First-principles data

PBEsol on r2SCAN geometries run on orthorhombic Hf0.5Zr0.5O2 between W(001) electrodes with 6.0 more O per nm², model's only Zr atom bonded to eight O in the orthorhombic Hf0.5Zr0.5O2 in a stack (remark: atoms' shifts narrowly missed their lab check; one small model of the interface; the stack has a lower, rebuilt form; the shift's zero is unsure by a few tenths of an eV) finished: initial-state Zr 3d binding-energy shift (relative to the mean line 3 to 5.5 Å from the metal in the orthorhombic Hf0.5Zr0.5O2) = 0.33 eV